DFT results

tantalum manganese germanide TaMn$_2$Ge (space group P4/mmm, no. 123) by r2SCAN → formation energy per atom -0.04 eV/atom
La$_2$Cu$_2$GeSn (space group P$\bar{6}$m2, no. 187) by PET-MAD-S 1.6 (machine-learned potential) → formation energy per atom -0.69 eV/atom